DFT results

We ran MACE-MPA-0 (machine-learned potential) on RuNi6Al7 (P4/mmm) and found that its second-order elastic constant C44 is 111.2 GPa and its isotropic Poisson ratio (VRH) is 0.302.